{"compound": "InAl5As3P3", "space_group": "P3m1", "method": "vdW-DF-cx", "average volume per atom [Å³ per atom]": 23}
{"compound": "W2GaC", "space_group": "P63/mmc", "system": "at a pressure of 1.5 GPa", "method": "DFT-PBEsol", "theoretical band-gap energy [eV]": 0.0}
{"compound": "Sr6AlFeO2", "space_group": "Fm-3m", "method": "BEEF-vdW", "remark": "doubtful", "average volume per atom [Å³ per atom]": 28}
{"compound": "Rb2HgF6", "space_group": "Fm-3m", "method": "DFT-HSE06", "formation energy per atom [eV per atom]": -1.7}
{"compound": "Ti3Rh2Pt", "space_group": "P4/mmm", "method": "SOGGA11", "electronic density of states near the Fermi level (within about 0.2 eV) [states/eV per atom]": 1.218, "VRH shear modulus G [GPa]": 50.28, "Hill Young's modulus E_H [GPa]": 138.4, "stiffness matrix element C11 [GPa]": 243.3, "stiffness matrix element C12 [GPa]": 129.7, "stiffness matrix element C13 [GPa]": 170.5}
{"compound": "CMo2", "space_group": "P-3m1", "system": "+1.5% equibiaxial strain in (10-10), other strain components zero", "method": "PET-OMAD-S (machine-learned potential)", "E_strain [meV/atom]": 9.977, "mean in-plane stress (negative in compression) [GPa]": 8.401}
{"compound": "IrRhCdPb", "space_group": "F-43m", "method": "DFT (LDA)", "electronic density of states near the Fermi level (within about 0.2 eV) [states/eV per atom]": 0.674, "average Fermi velocity [10⁵ m/s]": 3.628}
{"compound": "Ga3Al2AsSb4", "space_group": "Imm2", "system": "uniaxial strain ε = +1.5% along [010]", "method": "DFT-HSE06", "average volume per atom [Å³ per atom]": 28}
{"compound": "ZrSn2S3Se3", "space_group": "P3m1", "system": "biaxially strained by -0.5% in the (0001) plane", "method": "r2SCAN+D3(BJ)", "a [Å]": 3.726, "unit-cell parameter c [Å]": 18.26, "theoretical density [g/cm3]": 5.006, "average nearest-neighbor distance [Å]": 2.627, "minimum first-shell distance around Se [Å]": 2.679, "maximum first-shell Se–neighbour separation r_max [Å]": 2.684}
{"compound": "Pt2S2SeTe", "space_group": "Pm", "method": "r2SCAN+D3(BJ)", "lowest optical phonon frequency at Γ (imaginary shown as negative) [cm-1]": 98.28}
{"compound": "InCu2Bi", "space_group": "Pmmn", "method": "SevenNet-0 (machine-learned potential)", "B_0 [GPa]": 70}
{"compound": "P2Se3", "space_group": "P-3m1", "method": "r2SCAN+D3(BJ)", "remark": "doubtful: the gap is so narrow that the bands may be inverted", "hole effective mass m_h* harmonically averaged over directions [m_e]": 0.327}
{"compound": "ZnCd4Se5", "space_group": "R3m", "method": "PET-MAD-S 1.6 (machine-learned potential)", "remark": "without LO-TO splitting", "ω_max(Γ) [cm-1]": 223}
{"compound": "Ba3P2O2S6", "space_group": "P-3m1", "method": "MACE-MPA-0+D3(BJ) (machine-learned potential)", "VRH shear modulus G [GPa]": 9.92, "Hill Young's modulus E_H [GPa]": 27.34, "stiffness matrix element C11 [GPa]": 44.43, "stiffness matrix element C12 [GPa]": 37.08, "stiffness matrix element C13 [GPa]": 22.66, "stiffness matrix element C33 [GPa]": 88.69}
{"compound": "Ag2In2S3Se", "space_group": "C2", "method": "DFT-PBEsol", "VRH shear modulus G [GPa]": 15.72, "Hill Young's modulus E_H [GPa]": 43.37, "Poisson's ratio ν_H in the Hill approximation": 0.379, "aggregate compressional wave velocity V_P [km s⁻¹]": 3.933, "transverse acoustic velocity v_T in polycrystalline form [km s⁻¹]": 1.734}
{"compound": "Cs2Pd2PtSe4", "space_group": "Fmmm", "system": "biaxially strained by +1.5% in the (010) plane", "method": "DFT-r2SCAN", "theoretical lowest direct bandgap [eV]": 1.375}